Simulation summary

Q: What does PBEsol give for tungsten substituting for aluminum in B2 FeAl (1 in 16)?
A: The density of states within about 0.4 eV of the Fermi level is 1.066 states/eV per atom, the spin polarisation near the Fermi level is -48.10 % and the largest spin moment on one atom is 0.838 μB.